Compound & Space group & Theory & Remark & Result \\
\hline
BiLaO$_2$S & P3m1 & r²SCAN & signs depend on the cell's orientation & Pockels coefficient (r51) -8.89 pm/V; Pockels coefficient (r13) -7.31 pm/V; Pockels coefficient (r33) -1.38 pm/V; Pockels coefficient (r22) 0.12 pm/V \\
rhombohedral barium titanium oxide & - & r²SCAN & signs depend on the cell's orientation & Pockels coefficient (r33) -24.7 pm/V; Pockels coefficient (r51) -18.1 pm/V; Pockels coefficient (r13) -10.8 pm/V; Pockels coefficient (r22) 2.94 pm/V \\
Cu2AlBSe4 & I-4 & r²SCAN & signs depend on the cell's orientation & Pockels coefficient (r51) 0.81 pm/V; Pockels coefficient (r13) 0.69 pm/V; Pockels coefficient (r41) 0.47 pm/V; Pockels coefficient (r63) -0.03 pm/V \\
Zn$_4$MgS$_5$ & P3m1 & r²SCAN & signs depend on the cell's orientation & Pockels coefficient (r33) 1.23 pm/V; Pockels coefficient (r13) -0.70 pm/V; Pockels coefficient (r51) -0.60 pm/V; Pockels coefficient (r22) 0.41 pm/V \\
HfSrSi₂O₇ & C2, monoclinic & r²SCAN & signs depend on the cell's orientation & Pockels coefficient (r12) -0.61 pm/V; Pockels coefficient (r61) -0.09 pm/V \\
RbZn$_2$BO$_3$Br$_2$ & R32 & r²SCAN & signs depend on the cell's orientation & Pockels coefficient (r11) -0.49 pm/V; Pockels coefficient (r41) 0.02 pm/V \\
LaVN3 & P1 & r²SCAN & signs depend on the cell's orientation & Pockels coefficient (r33) -8.94 pm/V; Pockels coefficient (r51) -4.29 pm/V; Pockels coefficient (r11) 3.44 pm/V; Pockels coefficient (r13) -3.21 pm/V; Pockels coefficient (r22) 2.99 pm/V; Pockels coefficient (r32) -2.08 pm/V \\
Al$_2$La$_6$GeS$_{14}$ & P3 & r²SCAN & signs depend on the cell's orientation & Pockels coefficient (r33) -0.86 pm/V; Pockels coefficient (r11) -0.41 pm/V; Pockels coefficient (r22) -0.35 pm/V; Pockels coefficient (r13) -0.24 pm/V; Pockels coefficient (r51) -0.16 pm/V; Pockels coefficient (r41) 0.04 pm/V \\
AlAgSiO$_4$ & I$\bar{4}$ & r²SCAN & signs depend on the cell's orientation & Pockels coefficient (r13) 2.03 pm/V; Pockels coefficient (r51) 1.30 pm/V; Pockels coefficient (r63) -0.56 pm/V; Pockels coefficient (r41) -0.50 pm/V \\
Cu$_3$Ag$_3$P$_2$S$_8$ & P1 & r²SCAN & signs depend on the cell's orientation & Pockels coefficient (r42) 0.70 pm/V; Pockels coefficient (r32) -0.61 pm/V; Pockels coefficient (r23) 0.53 pm/V; Pockels coefficient (r13) -0.50 pm/V; Pockels coefficient (r43) -0.49 pm/V; Pockels coefficient (r22) -0.47 pm/V \\
AgGaP2S6 & C2 & r2SCAN and r2SCAN+rVV10 & signs depend on the cell's orientation & Pockels coefficient (r43) -0.05 pm/V; Pockels coefficient (r63) 0.02 pm/V \\
SmCsSiS$_4$ & P2$_1$2$_1$2$_1$ & r2SCAN and r2SCAN+rVV10 & signs depend on the cell's orientation & Pockels coefficient (r52) 0.67 pm/V; Pockels coefficient (r41) 0.30 pm/V; Pockels coefficient (r63) 0.27 pm/V \\
Ti3Ni4Bi2Sb2 & I-42m & r²SCAN & signs depend on the cell's orientation & Pockels coefficient (r41) 0.44 pm/V; Pockels coefficient (r63) 0.41 pm/V \\
PZT 50/50 (Pb$_2$ZrTiO$_6$) & R3m & r²SCAN & signs depend on the cell's orientation & Pockels coefficient (r33) 15.9 pm/V; Pockels coefficient (r51) 12.6 pm/V; Pockels coefficient (r22) -9.15 pm/V; Pockels coefficient (r13) 5.54 pm/V \\
Mg$_2$Ge$_2$As$_3$P & C2 & r²SCAN & signs depend on the cell's orientation & Pockels coefficient (r52) -2.38 pm/V; Pockels coefficient (r22) -0.37 pm/V \\
ZnTlAsO$_4$ & P2$_1$ & r²SCAN & signs depend on the cell's orientation & Pockels coefficient (r12) 0.34 pm/V; Pockels coefficient (r63) 0.12 pm/V \\